transition-state theory on r2SCAN+rVV10 gives the reaction O-H* + HfI4 → O-HfI3* + HI at a full inhibitor layer of trimethoxy(propyl)silane (bound by Si(nPr)(OMe)3 + H* → SiC5H13O2* + CH4O; 2.5 per nm²), less one molecule per cell, on amorphous HfO2 with 6.7 OH per nm² (1.19 nm² cell, gas at 10 Pa) (remark: not checked against measurements; from a constrained structure, not a true saddle; one patch of a glass that a learned potential made; the constraint may raise the top; the true top may be higher; with estimated vibrations) an Arrhenius activation energy of the surface reaction starting from the adsorbed state at 250 °C of 1.17 eV, a log10 of the attempt frequency for reaction from the adsorbed state in s⁻¹ at 250 °C of 13.1, a log10 of the forward rate constant from the adsorbed state (s⁻¹) at 250 °C of 1.9 and a log10 of the reactive uptake coefficient at 250 °C of -3.7.
transition-state theory on rev-vdW-DF2//r2SCAN+rVV10 predicts that the reaction RuO4 → RuO3* + O* at a full inhibitor layer of butanal (bound by butanal → C4H7O* + ½ H2; 3.8 per nm²) on bare Ru(0001) (1.57 nm² cell, gas at 10 Pa) (remark: not checked against measurements; from a constrained structure, not a true saddle; the adsorbed precursor is ionized, so this holds only at about one per cell; the inhibitors move aside, over an unknown barrier; the rate leaves out the wait in a deeper state, so may be far too fast; the top may be a constrained point on the way into the layer; with estimated vibrations) has an Arrhenius activation energy of the surface reaction starting from the adsorbed state at 250 °C of 0.70 eV and a log10 of the forward rate constant from the adsorbed state (s⁻¹) at 250 °C of 5.3.
transition-state theory on optB88-vdW//r2SCAN+rVV10 gives the reaction MoOCl4 → MoOCl3* + Cl* at a full inhibitor layer of butanethiol (bound by BuSH → C4H9S* + ½ H2; 5.6 per nm²), less one molecule per cell, on TiN (100), bare (1.78 nm² slab cell, gas phase at 10 Pa) (remark: not checked against measurements; from a constrained structure, not a true saddle; the adsorbed precursor is ionized, so this holds only at about one per cell; the inhibitors move aside, over an unknown barrier; the reference layer relaxed to a lower form; the top may be a constrained point on the way into the layer; with estimated vibrations) an Arrhenius activation energy of the surface reaction starting from the adsorbed state at 400 °C of 0.31 eV, a log10 of the forward rate constant from the adsorbed state (s⁻¹) at 400 °C of 9.9 and a log10 of the forward turnover frequency in s⁻¹ at 400 °C, neglecting the reverse reaction of 4.1.
transition-state theory on r2SCAN+rVV10 predicts that the reaction O-H* + Hf(MeCp)2Me(OMe) → O-Hf(MeCp)2(OMe)* + CH4 (Hf(MeCp)2Me(OMe) = methoxo(methyl)bis(methylcyclopentadienyl)hafnium) at a full inhibitor layer of acetic acid (bound by AcOH + OH* → C2H3O2* + H2O; 3.4 per nm²) on amorphous SiO2 surface with an OH density of 4.1 nm⁻² (1.45 nm² slab cell, gas phase at 10 Pa) (remark: not checked against measurements; one patch of a glass that a learned potential made; the slab has a lower form; with estimated vibrations) has an Arrhenius activation energy of the surface reaction starting from the adsorbed state at 250 °C of 1.61 eV, a log10 of the attempt frequency for reaction from the adsorbed state in s⁻¹ at 250 °C of 11.5, a log10 of the forward rate constant from the adsorbed state (s⁻¹) at 250 °C of -4.0 and a log10 of the reactive uptake coefficient at 250 °C of -15.5.
transition-state theory on r2SCAN+rVV10 gives the reaction HBpin → B(pin)* + H* (HBpin = pinacolborane) on clean (110) surface of tungsten (1.13 nm² slab cell, gas phase at 10 Pa) (remark: this method missed its lab check on sticking probabilities) an Arrhenius activation energy of the surface reaction starting from the adsorbed state at 250 °C of 0.05 eV, a log10 of the attempt frequency for reaction from the adsorbed state in s⁻¹ at 250 °C of 13.4, a log10 of the forward rate constant from the adsorbed state (s⁻¹) at 250 °C of 13.0, a log10 of the rate constant of the reverse reaction in s⁻¹ at 250 °C of 10.4 and a log10 of the reactive uptake coefficient at 250 °C of 0.0.
transition-state theory on HSE06-D3(BJ)//r2SCAN+rVV10 predicts that the reaction O-H* + SnCl4 → O-SnCl3* + HCl on amorphous Al2O3 surface with an OH density of 7.2 nm⁻² (1.11 nm² slab cell, gas phase at 10 Pa) (remark: r2SCAN+rVV10 missed its lab check on sticking probabilities; one patch of a glass that a learned potential made; other bonds change too; the products lie above the transition state; the slab has a lower form) has an Arrhenius activation energy of the surface reaction starting from the adsorbed state at 250 °C of 0.52 eV, a log10 of the forward rate constant from the adsorbed state (s⁻¹) at 250 °C of 6.5 and a log10 of the reactive uptake coefficient at 250 °C of 0.0.
transition-state theory on r2SCAN+rVV10 predicts that the reaction Mo(CO)5* + H2 → Mo(CO)5(H2) (which leaves the surface) on OH-terminated amorphous Ta2O5 (4.7 groups/nm²) with Mo(CO)5* from Mo(CO)6 adsorption (CO given off as the byproduct) (1.27 nm² slab cell, gas phase at 10 Pa) (remark: not checked against measurements; one patch of a glass that a learned potential made; the slab has a lower form) has an Arrhenius activation energy of the surface reaction starting from the adsorbed state at 250 °C of 0.78 eV, a log10 of the attempt frequency for reaction from the adsorbed state in s⁻¹ at 250 °C of 12.8, a log10 of the forward rate constant from the adsorbed state (s⁻¹) at 250 °C of 5.3, a log10 of the rate constant of the reverse reaction in s⁻¹ at 250 °C of 9.7, an Arrhenius activation energy of the gaseous product's desorption step, 250 °C of 0.68 eV and a log10 A (s⁻¹) for desorption of the gaseous product at 250 °C of 18.2.
transition-state theory on r2SCAN+rVV10 gives the reaction N-H* + Hf(NO3)4 → N-Hf(NO3)3* + HNO3 at a full inhibitor layer of acetylacetone (enol) (bound by Hacac + NH2* → C5H7O2* + NH3; 3.4 per nm²), less one molecule per cell, on a-Si3N4 with 4.3 NH2/nm² and 4.3 NH/nm² (1.16 nm² slab cell, gas phase at 10 Pa) (remark: not checked against measurements; from a constrained structure, not a true saddle; its edge-sharing tetrahedra may be unusually reactive; one patch of a glass that a learned potential made; the slab has a lower form; the true top may be higher; with estimated vibrations) an Arrhenius activation energy of the surface reaction starting from the adsorbed state at 250 °C of 2.66 eV, a log10 of the attempt frequency for reaction from the adsorbed state in s⁻¹ at 250 °C of 13.1, a log10 of the forward rate constant from the adsorbed state (s⁻¹) at 250 °C of -12.6 and a log10 of the reactive uptake coefficient at 250 °C of -17.3.
transition-state theory on ωB97M-V//r2SCAN+rVV10 predicts that the reaction O-H* + MoO2Cl2 → O-MoO2Cl* + HCl at a full inhibitor layer of bis(dimethylamino)dimethylsilane (bound by SiMe2(NMe2)2 + 2 H* → SiC4H13N* + C2H7N; 2.0 per nm²), less one molecule per cell, on amorphous WO3 with 4.1 OH per nm² (a model of tungsten's native oxide) (1.46 nm² cell, gas at 10 Pa) (remark: not checked against measurements; from a constrained structure, not a true saddle; one patch of a glass that a learned potential made; with estimated vibrations) has an Arrhenius activation energy of the surface reaction starting from the adsorbed state at 400 °C of 0.64 eV, a log10 of the forward rate constant from the adsorbed state (s⁻¹) at 400 °C of 8.4, a log10 of the rate constant of the reverse reaction in s⁻¹ at 400 °C of 9.4 and a log10 of the reactive uptake coefficient at 400 °C of -0.8.
transition-state theory on rev-vdW-DF2//r2SCAN+rVV10 gives the reaction [C4H11O3P]* + Ru(tmm)(CO)3 → [C4H11O3P]Ru(tmm)(CO)2* + CO (Ru(tmm)(CO)3 = tricarbonyl(trimethylenemethane)ruthenium) at a full inhibitor layer of butylphosphonic acid (bound by BuPO3H2 + OH* → PC4H10O3* + H2O; 3.4 per nm²) on amorphous TiO2 surface with an OH density of 4.1 nm⁻² (1.46 nm² slab cell, gas phase at 10 Pa) (remark: not checked against measurements; an unconfirmed saddle; one patch of a glass that a learned potential made; with estimated vibrations) an Arrhenius activation energy of the surface reaction starting from the adsorbed state at 250 °C of 1.71 eV, a log10 of the forward rate constant from the adsorbed state (s⁻¹) at 250 °C of -3.7, a log10 of the rate constant of the reverse reaction in s⁻¹ at 250 °C of 9.8 and a log10 of the reactive uptake coefficient at 250 °C of -16.1.
transition-state theory on optB88-vdW//r2SCAN+rVV10 predicts that the reaction Ge-H* + SiH4 → Ge-SiH3* + H2 on H-passivated Ge(100)-2×1 with each dimer atom bonded to one H (1.28 nm² slab cell, gas phase at 10 Pa) (remark: r2SCAN+rVV10 missed its lab check on sticking probabilities; other bonds change too) has an Arrhenius activation energy of the surface reaction starting from the adsorbed state at 250 °C of 1.54 eV, a log10 of the forward rate constant from the adsorbed state (s⁻¹) at 250 °C of -3.1, a log10 of the rate constant of the reverse reaction in s⁻¹ at 250 °C of -7.6 and a log10 of the reactive uptake coefficient at 250 °C of -15.4.
transition-state theory on HSE06-D3(BJ)//r2SCAN+rVV10 predicts that the reaction Cl* + PH3 → PH2* + HCl on Si(100)-(2×1), with one Cl on each dimer atom (1.18 nm² cell, gas at 10 Pa) (remark: r2SCAN+rVV10 missed its lab check on sticking probabilities) has an Arrhenius activation energy of the surface reaction starting from the adsorbed state at 250 °C of 0.79 eV, a log10 of the forward rate constant from the adsorbed state (s⁻¹) at 250 °C of 2.4, a log10 of the rate constant of the reverse reaction in s⁻¹ at 250 °C of 12.0 and a log10 of the reactive uptake coefficient at 250 °C of -10.3.
transition-state theory on optB88-vdW//r2SCAN+rVV10 gives the reaction Ru(EtCp)2 → C14H17Ru* + H* (by C-H scission; Ru(EtCp)2 = bis(ethylcyclopentadienyl)ruthenium) at a full inhibitor layer of butanethiol (bound by BuSH + OH* → C4H9S* + H2O; 5.7 per nm²) on wz-CoO(0001) with 5.7 bridging OH nm⁻², as a model of the native oxide on cobalt (1.40 nm² slab cell, gas phase at 10 Pa) (remark: not checked against measurements; from a constrained structure, not a true saddle; this method nearly closes the oxide's gap; with estimated vibrations) an Arrhenius activation energy of the surface reaction starting from the adsorbed state at 250 °C of 6.63 eV, a log10 of the forward rate constant from the adsorbed state (s⁻¹) at 250 °C of -50.7 and a log10 of the reactive uptake coefficient at 250 °C of -63.4.
transition-state theory on r2SCAN+rVV10 predicts that the reaction CH3O3S* + H2 → MeSO3H + H* at a full inhibitor layer of methanesulfonic acid (bound by MeSO3H → CH3SO3* + ½ H2; 5.4 per nm²) on clean (111) surface of copper (1.48 nm² slab cell, gas phase at 10 Pa) (remark: this method missed its lab check on layers' densities and losses) has an Arrhenius activation energy of the surface reaction starting from the adsorbed state at 250 °C of 0.53 eV, a log10 of the attempt frequency for reaction from the adsorbed state in s⁻¹ at 250 °C of 12.4, a log10 of the forward rate constant from the adsorbed state (s⁻¹) at 250 °C of 7.3, a log10 of the rate constant of the reverse reaction in s⁻¹ at 250 °C of 5.1, an Arrhenius activation energy of the gaseous product's desorption step, 250 °C of 1.01 eV and a log10 A (s⁻¹) for desorption of the gaseous product at 250 °C of 18.8.